[rev-vdW-DF2] interstitial C in the Mo(111) subsurface, 1.9 C atoms/nm², most stable site 2.15 to 4.3 Å deep: height of the carbon atom over the uppermost atoms of the pristine surface = -4.25 Å, C–Mo NN distance = 1.96 Å, net charge on carbon (Bader partitioning) = -1.40 e